Simulation summary

monoclinic NbCl4 (space group #12) by r2SCAN+D4 -> energy of formation -1.61 eV/atom; vs experiment: formation enthalpy = -694.5 kJ/mol (298 K)
orthorhombic K2CoFeO4 (space group #17) by r2SCAN+U -> energy of formation -1.61 eV/atom
orthorhombic GdCoO3 (space group #62) by GGA-PBE -> energy of formation -2.23 eV/atom
rhombohedral NaGeBr3 (space group #148) by vdW-DF-cx -> energy of formation -0.96 eV/atom
Cd(OH)2 (space group Cm) by r2SCAN+D3 -> energy of formation -1.18 eV/atom; vs experiment: Cd(OH)2 (hexagonal, P-3m1): formation enthalpy = -561 kJ/mol (298 K)
Tl2Ag2HfTe4 (space group C222) by r2SCAN+rVV10 -> energy of formation -0.45 eV/atom
trigonal TiBr2 (space group #164) by r2SCAN+U+rVV10 -> energy of formation -1.47 eV/atom; vs experiment: formation enthalpy = -402 kJ/mol (298.15 K)
monoclinic Ca2H(BH4)3 (space group #6) by r²SCAN -> energy of formation -0.40 eV/atom
triclinic AgTcF7 (space group #1) by r2SCAN+rVV10 -> energy of formation -1.98 eV/atom
tetragonal Be2GeO4 (space group #122) by r²SCAN -> energy of formation -2.43 eV/atom
orthorhombic NaOCN (space group #31) by r²SCAN -> energy of formation -1.02 eV/atom
Na4Cu4Se3S (space group P63/mmc) by r²SCAN -> energy of formation -0.75 eV/atom
tetragonal RbTiF4 (space group #127) by r2SCAN+U -> energy of formation -3.53 eV/atom
hexagonal RbMg(CO3)F (space group #189) by r²SCAN -> energy of formation -2.45 eV/atom
trigonal Cs2Al2Sb2O7 (space group #164) by HSE -> energy of formation -2.12 eV/atom
KInP2S7 (space group C2) by r²SCAN -> energy of formation -0.64 eV/atom